We ran r2SCAN+rVV10//rev-vdW-DF2 on the reaction Ni(CH2CHCH2)Cp(g) + (CH3)2NNH2(g) → Ni(s) + 8/3 CH3CHCH2(g) + 2 HCN(g) (remark: this method missed its lab check, putting depositions too far uphill) and found that its electronic energy of reaction is 0.96 eV, its ΔG_rxn (200 °C, each gas at 1 bar) is -1.57 eV, its ΔG_rxn (300 °C, each gas at 1 bar) is -2.05 eV and its ΔG_rxn (400 °C, each gas at 1 bar) is -2.52 eV.
We ran optB88-vdW//rev-vdW-DF2 on the reaction Co(EtCp)2(g) + 14 H2O2(g) → Co(s) + 14 CO2(g) + 23 H2(g) (remark: this method missed its lab check, putting depositions too far uphill) and found that its electronic energy of reaction is -35.82 eV, its ΔG_rxn (200 °C, each gas at 1 bar) is -52.40 eV, its ΔG_rxn (300 °C, each gas at 1 bar) is -54.95 eV and its ΔG_rxn (400 °C, each gas at 1 bar) is -57.53 eV.
When the reaction Ti(CH3)2Cp2(g) + 2/3 Si3H8(g) → TiSi2(s) + 2 CpH(g) + 1/2 C2H4(g) + 5/3 H2(g) + CH4(g) is calculated with rev-vdW-DF2 (remark: this method missed its lab check, putting depositions too far uphill), the electronic energy of reaction is -0.46 eV, the ΔG_rxn (200 °C, each gas at 1 bar) is -2.57 eV, the ΔG_rxn (300 °C, each gas at 1 bar) is -3.00 eV and the ΔG_rxn (400 °C, each gas at 1 bar) is -3.42 eV.
When the reaction W((CH3)3CN)2(N(CH3)2)2(g) + 3 H2(g) → W(s) + 4 HCN(g) + 8 CH4(g) is calculated with rev-vdW-DF2 (remark: this method missed its lab check, putting depositions too far uphill), the electronic energy of reaction is 2.74 eV, the ΔG_rxn (200 °C, each gas at 1 bar) is -3.50 eV, the ΔG_rxn (300 °C, each gas at 1 bar) is -4.72 eV and the ΔG_rxn (400 °C, each gas at 1 bar) is -5.92 eV.
When the reaction Ir(CH2CHCH2)(CO)3(g) + 7 H2O2(g) → Ir(s) + 3 CO2(g) + 3 CO(g) + 3/2 H2(g) + 8 H2O(g) is calculated with rev-vdW-DF2 (remark: this method missed its lab check, putting depositions too far uphill), the electronic energy of reaction is -19.58 eV, the ΔG_rxn (200 °C, each gas at 1 bar) is -24.81 eV, the ΔG_rxn (300 °C, each gas at 1 bar) is -25.79 eV and the ΔG_rxn (400 °C, each gas at 1 bar) is -26.74 eV.